tetragonal TiAl(101) deposited on cubic Ca₃PN(100), lattice match 3 by r2SCAN+rVV10 (remark: this method failed a lab check: work of separation) -> work of separation W_sep 1.91 J/m2
Pm-3m YZn(110) on F-43m BN(110) by r2SCAN+rVV10 (remark: this method failed a lab check: work of separation) -> work of separation W_sep 1.54 J/m2
tetragonal HfO₂(100) deposited on cubic BN(110) by r2SCAN+rVV10 -> work of separation W_sep 2.60 J/m2, minimum atom–atom distance between film and substrate 1.53 Å, interfacial dipole shift -2.55 eV
tetragonal Nd₂O₂Te(101) deposited on cubic Ge(111) by r2SCAN+rVV10 -> work of separation W_sep 0.609 J/m2, minimum atom–atom distance between film and substrate 3.14 Å, interfacial dipole shift -1.70 eV
orthorhombic AuSn₄(001) deposited on tetragonal Bi₂O₂Se(112) by r2SCAN+rVV10 (remark: this method failed a lab check: work of separation) -> work of separation W_sep 0.754 J/m2
tetragonal Ni₂B(110) deposited on hexagonal Tl(0001) by r2SCAN+rVV10 -> work of separation W_sep 2.33 J/m2, minimum atom–atom distance between film and substrate 2.58 Å, work function of Ni₂B minus that of Tl 1.13 eV
Fm-3m Pt(111) on R-3 CaSnO3(0001) by r2SCAN+rVV10 (remark: this method failed a lab check: work of separation) -> work of separation W_sep 0.740 J/m2
orthorhombic Pd₃S(110) deposited on cubic TaN(100) by r2SCAN+rVV10 -> work of separation W_sep 2.52 J/m2, minimum atom–atom distance between film and substrate 2.35 Å, work function of Pd₃S minus that of TaN 1.90 eV
tetragonal ZrS(001) deposited on hexagonal Cr₂AlC(0001) by r2SCAN+rVV10 -> work of separation W_sep 2.86 J/m2, minimum atom–atom distance between film and substrate 2.28 Å, work function of ZrS minus that of Cr₂AlC -1.32 eV
cubic K₂S(110) deposited on orthorhombic Ca₂Si(011) by r2SCAN+rVV10 -> work of separation W_sep 0.872 J/m2, minimum atom–atom distance between film and substrate 2.84 Å, interfacial dipole shift -1.08 eV
cubic Cu(100) deposited on rhombohedral NaLuS₂(101̄4), lattice match 3 by r2SCAN+rVV10 (remark: this method failed a lab check: work of separation) -> work of separation W_sep 1.08 J/m2
orthorhombic InGaN₂(010) [wurtzite (10-10)] deposited on tetragonal CaMoO₄(001) by r2SCAN+rVV10 -> work of separation W_sep 0.782 J/m2, minimum atom–atom distance between film and substrate 2.29 Å, interfacial dipole shift 0.0970 eV
rhombohedral PtCoO₂(0001) deposited on hexagonal BN(0001) by r2SCAN+rVV10 (remark: this method failed a lab check: work of separation) -> work of separation W_sep 1.26 J/m2
cubic MgAu(111) deposited on orthorhombic AgCu₂PS₄(010) by r2SCAN+rVV10 (remark: this method failed a lab check: work of separation) -> work of separation W_sep 0.792 J/m2
Pnma LaLuO3(100) on I-42m Cu2CdSiTe4(110) by r2SCAN+rVV10 -> work of separation W_sep 0.791 J/m2, minimum atom–atom distance between film and substrate 1.85 Å, interfacial dipole shift -0.614 eV
hexagonal Nb₅N₆(0001) deposited on cubic ScAl₃(111) by r2SCAN+rVV10 -> work of separation W_sep 2.09 J/m2, minimum atom–atom distance between film and substrate 2.96 Å, work function of Nb₅N₆ minus that of ScAl₃ -0.806 eV
hexagonal PbI₂(0001) deposited on cubic CdS(110) by r2SCAN+rVV10 -> work of separation W_sep 0.219 J/m2, minimum atom–atom distance between film and substrate 3.42 Å, interfacial dipole shift -0.376 eV
P-3m1 ZrTe2(0001) on P4/mmm TlAlF4(001) by r2SCAN+rVV10 (remark: this method failed a lab check: work of separation) -> work of separation W_sep 0.197 J/m2
hexagonal Ti₂GaN(0001) deposited on tetragonal CuAlS₂(101) by r2SCAN+rVV10 (remark: this method failed a lab check: work of separation) -> work of separation W_sep 2.62 J/m2
trigonal TiS₂(0001) deposited on cubic Ge(111) by r2SCAN+rVV10 -> work of separation W_sep 0.958 J/m2, minimum atom–atom distance between film and substrate 2.39 Å, interfacial dipole shift 1.10 eV
Pmc21 AlInN2(110) [wurtzite (10-10)] on R-3m RbDyS2(11-20) by r2SCAN+rVV10 -> work of separation W_sep 1.30 J/m2, minimum atom–atom distance between film and substrate 2.30 Å, interfacial dipole shift 0.652 eV
cubic DyNiSb(100) deposited on tetragonal BiOBr(001) by r2SCAN+rVV10 -> work of separation W_sep 0.668 J/m2, minimum atom–atom distance between film and substrate 2.52 Å, interfacial dipole shift -0.883 eV
cubic CdTe(110) deposited on tetragonal Ba₂ZnN₂(110), lattice match 2 by r2SCAN+rVV10 -> work of separation W_sep 0.670 J/m2, minimum atom–atom distance between film and substrate 2.27 Å, interfacial dipole shift 1.94 eV
P63mc MoN(10-10) on P4/nmm PrSF(001) by r2SCAN+rVV10 (remark: this method failed a lab check: work of separation) -> work of separation W_sep 1.21 J/m2